Simulation summary

We ran r²SCAN+rVV10 on the reaction N-H* + HfCp2Cl2 → N-Hf(C5H5)2Cl* + HCl (HfCp2Cl2 = dichlorobis(cyclopentadienyl)hafnium) on AlN(0001), with NH2 on three in four of the top Al atoms and NH3 on the rest (1.00 nm² cell) (remark: this method missed its lab check on barriers; a higher saddle may lie on the way; the polar slab has an unscreened field) and found that its activation barrier from the adsorbed state is 1.89 eV and its transition-state energy relative to the separated reactants is 1.14 eV.

We ran PBE0-D3(BJ)//ωB97X-D3(BJ) on the gas-phase ion-pair formation e⁻ + W(NMe2) → W⁺ + NMe2⁻ + e⁻ (remark: not checked against measurements) and found that its 0 K thermochemical limit for the reaction is 10.55 eV.

We ran ωB97M-V//r²SCAN+rVV10 on bis(cyclopentadienyl)dimethylhafnium adsorbed on a full inhibitor layer of acetylacetone (enol) (bound by Hacac + NH2* → C5H7O2* + NH3; 3.4 per nm²), less one molecule per cell, on amorphous Si3N4 with 4.3 NH2 and 4.3 NH per nm² (1.16 nm² cell) (remark: not checked against measurements; one patch of a glass that a learned potential made; the slab has a lower form) and found that its adsorption energy for molecular (undissociated) adsorption, negative if favorable is -0.94 eV.

When the reaction O-H* + HfCp(NMe2)3 → O-Hf(C5H5)(NMe2)2* + HNMe2 (HfCp(NMe2)3 = (cyclopentadienyl)tris(dimethylamido)hafnium) at a full inhibitor layer of acetylacetone (enol) (bound by Hacac + OH* → C5H7O2* + H2O; 3.3 per nm²), less one molecule per cell, on amorphous HfO2 with 6.7 OH per nm² (1.19 nm² cell) is calculated with rev-vdW-DF2//r²SCAN+rVV10 (remark: not checked against measurements; a surface atom is drawn up, over an unknown barrier; one patch of a glass that a learned potential made), the reaction energy with the products still adsorbed, referenced to the separated reactants is 0.23 eV and the reaction energy between isolated reactants and isolated products is -0.21 eV.

When an O atom (bonded to 1 In and 3 Zn; 3.14 Å from the defect) at interstitial H (charge +1; as a hydroxyl; nearest metals Zn at 2.1 Å, Zn at 2.4 Å, In at 2.6 Å, In at 2.7 Å and Zn at 2.7 Å) in amorphous In-Zn oxide (In:Zn = 1:3) is calculated with r2SCAN (remark: not checked against measurements; a learned potential made the glass; includes a lasting rearrangement of the glass; without the cell's charged background, about 0.2 eV higher per unit of positive charge; with the core hole its sign may differ), the initial-state oxygen 1s core-electron binding energy minus its mean value in the film without defects is 0.06 eV and the initial-state contribution to the O 1s binding energy shift, referenced to the same atom with no defect present is -0.05 eV.

When the reaction Ru(tmm)(CO)3 → Ru(tmm)(CO)2* + CO* (Ru(tmm)(CO)3 = tricarbonyl(trimethylenemethane)ruthenium) at a full inhibitor layer of N,N-dimethylaniline (bound by PhNMe2 → C8H10N* + ½ H2; 1.9 per nm²) on clean Ru(0001) (1.57 nm² cell) is calculated with r²SCAN+rVV10 (remark: not checked against measurements; the inhibitors move aside, over an unknown barrier), the reaction energy with the products still adsorbed, referenced to the separated reactants is -1.16 eV.

When Ti(CH2)Cl3 adsorbed on Si-terminated TiSi2(111) (Strukturbericht C54) is calculated with optB88-vdW//rev-vdW-DF2 (remark: the same calculation in rev-vdW-DF2 missed its lab check), the E_f (vs. Ti(s), CH4(g), HCl(g), H2(g)) is -3.91 eV.

We ran RPBE on Al-substituting Cl at the [001] symmetric tilt Σ5 (310) grain boundary in CsCl-type NiAl (areal solute density 1/0.78 nm⁻²) (remark: not checked against measurements; a lower, rearranged form isn't counted) and found that its change in ideal work of separation per segregant atom, Rice-Wang thermodynamic model, segregant remaining at its as-fractured site (negative if embrittling) is -2.88 eV.

We ran transition-state theory on HSE06-D3(BJ)//r²SCAN+rVV10 on the reaction AsH3(g) → AsH2* + H* (dissociative adsorption) at the two atoms of one dimer (bare Ge and bare Ge) on clean Ge0.875Sn0.125(001)-2×1, strained to the lattice of Ge (−1.9%) (2.56 nm² cell) (remark: r2SCAN+rVV10 missed its lab check on barriers; one random arrangement of the alloy) and found that its log10(rate/s⁻¹) per free site from the gas at 1 Torr, 300 °C is 3.1, its log10(rate/s⁻¹) per free site from the gas at 1 Torr, 400 °C is 3.0, its log10(rate/s⁻¹) per free site from the gas at 1 Torr, 500 °C is 2.9, its common logarithm of the rate constant in s⁻¹ for the adsorbed reactant to cross the barrier at 300 °C is 5.9, its common logarithm of the rate constant in s⁻¹ for the adsorbed reactant to cross the barrier at 400 °C is 6.9 and its common logarithm of the rate constant in s⁻¹ for the adsorbed reactant to cross the barrier at 500 °C is 7.6.

We ran transition-state theory on rev-vdW-DF2//r²SCAN+rVV10 on the reaction RuO4 → RuO3* + O* at a full inhibitor layer of benzenethiol (bound by PhSH → C6H5S* + ½ H2; 5.4 per nm²) on bare Cu(111) (1.48 nm² cell, gas at 10 Pa) (remark: not checked against measurements; from a constrained structure, not a true saddle; the adsorbed precursor is ionized, so this holds only at about one per cell; the top may be a constrained point on the way into the layer; with estimated vibrations) and found that its common logarithm of the forward reaction rate coefficient (per second, from the adsorbed state) at 250 °C is -25.7.

When a Ge-for-N substitution (GeN) in wurtzite gallium nitride (charge -1, atom: N with 4 Ga at 1.91 to 1.97 Å, 3.3 Å from the defect) is calculated with r2SCAN, the net Bader charge on N in the ground state is -1.61 e and the defect-induced change in the Bader charge on nitrogen is 0.00 e.

When the reaction Zr(OCH3)* + F* + CH3OH(g) → Zr(OCH3)2* + HF(g) at a top Zr atom (originally bonded to already come out onto the surface, 6.4 Å from its site, and has 6 F) on fluorinated monoclinic ZrO2(-111) surface at a F coverage of 18.0 nm⁻² (in a rebuilt form of the surface, 1.33 nm² cell) is calculated with rev-vdW-DF2//r²SCAN+rVV10 (remark: not checked against measurements; includes a rearrangement of the surface; the surface has many rebuilt forms, and lower ones may exist; the surface is metastable, as it has a lower form), the ligand uptake energy (negative = exothermic) is -0.03 eV.

When the gas-phase dissociation ZnCl2(OMe2)⁻ (in loosely held pieces) → ZnCl2⁻ + Me2O is calculated with ωB97M-V//ωB97X-D3(BJ) (remark: not checked against measurements), the E_diss at 0 K is 0.26 eV.

When Y dopant on the Hf site at the 180° (010) domain wall in orthorhombic Pca2_1 Hf0.5Zr0.5O2 (with the tetragonal pattern kept and the polar layers in register, cations ordered in planes that alternate along c, at -2% biaxial strain across the polar axis, charge -1, defect at (0, 0, 0) of the non-polar parent's cell, one defect per 53 Å² of wall, wall moving with oxygen staying in its cation tetrahedron) is calculated with PBEsol on r²SCAN+rVV10 geometries (remark: not checked against measurements; the periodic cell distorts the wall's potential step; a lower state, in which the wall leaves or distant rows reverse, isn't counted; corrected for a drift in the clean cell's energy; uncorrected for its images' field, which can attract the wall), the domain-wall step barrier through the defect, easier direction is 0.042 eV and the energy barrier for the domain wall to step through the defect in the harder direction is 0.296 eV.

When the reaction F* + H* → HF(g) (recombinative desorption) at an atom of a step's edge and the lower terrace's nearest (Si-F and C-H) on otherwise H-covered 4H-SiC(000-1) with bilayer steps (2.62 nm² cell) is calculated with r²SCAN+rVV10 (remark: a state with two lone dangling bonds may have a lower, spin-polarized form), the ZPE contribution to the reaction energy, taken to the separated products is -0.15 eV.

When the gas-phase dissociative electron attachment e⁻ + Al(MeCp) → Al⁻ + MeCp is calculated with PBE0-D3(BJ)//ωB97X-D3(BJ) (remark: not checked against measurements), the 0 K thermochemical limit for the reaction is 3.37 eV.